Within harmonic transition-state theory on RPBE//rev-vdW-DF2, the elementary step cyclo[CH$_{2}$CH$_{2}$CH$_{2}$CH$_{2}$CH$_{2}$CH$_{2}$]* → cyclo[CH$_{2}$CH$_{2}$CH$_{2}$CH$_{2}$CH$_{2}$CH]* + H* on the Rh(100) surface (remark: the reactant is unbound in this method, so this means little) is found to have a log10 of the rate constant of the forward reaction in s⁻¹ at 200 °C of 6.0, a log10 of the rate constant of the forward reaction in s⁻¹ at 300 °C of 7.1 and a log10 of the rate constant of the forward reaction in s⁻¹ at 400 °C of 7.9. outward diffusion of Si at the Ta(110) surface (1.6 Si atoms/nm², from its most stable site 2.15 to 4.3 Å deep to that on the surface) was studied in r²SCAN+rVV10 on rescaled rev-vdW-DF2 geometries (remark: not checked against measurements; metastable, as a structure with a displaced host atom lies over 1 eV lower; the saddle leads to a state with a displaced host atom; not the effective barrier, as the route passes a lower minimum that would trap the atom), where its saddle-point energy relative to the initial site, ZPE not included equals 1.19 eV. The reaction Al-O + HCl → Al-Cl + H-O of one molecule with one Al-O bond in amorphous Al2SiO5 (lowest found in a search over such bonds) was studied in rev-vdW-DF2 on r²SCAN+rVV10 geometries (remark: barely checked against measurements; a learned potential made the glass; probably about 0.2 eV too low, to judge by coupled cluster on molecules; the search is unsure in glasses with a metal; the molecule may have easier ways to react), where its energy of the activated complex relative to the free gas and the bare glass equals -0.20 eV. Within PBEsol, Hf at the Σ5 (210)/[001] symmetric tilt GB in body-centred cubic Mo (Γ = 1/0.89 atoms/nm²) (remark: only its sign in r2SCAN was checked against measurements) is found to have a Rice-Wang ΔW$_{sep}$ per solute, no solute migration to a better surface site after cleavage (< 0 embrittling) of -0.22 eV.